Computed values

Pentakis(dimethylamido)tantalum adsorbed on a full inhibitor layer of bis(dimethylamino)dimethylsilane (bound by SiMe2(NMe2)2 + H* → SiC4H12N* + C2H7N; 2.1 per nm²) on amorphous SiO2 surface with an OH density of 4.1 nm⁻² (simulation cell cross-section 1.45 nm²) was studied in transition-state theory on r²SCAN+rVV10 (remark: not checked against measurements; one patch of a glass that a learned potential made; the slab has a lower form; with estimated vibrations), where its Arrhenius activation energy of molecular desorption (250 °C) equals 0.71 eV, its log10 of the prefactor of molecular desorption in s⁻¹ (250 °C) equals 19.6, its log10 of the rate constant of molecular desorption in s⁻¹ (150 °C) equals 11.2 and its log10 of the rate constant of molecular desorption in s⁻¹ (250 °C) equals 12.8.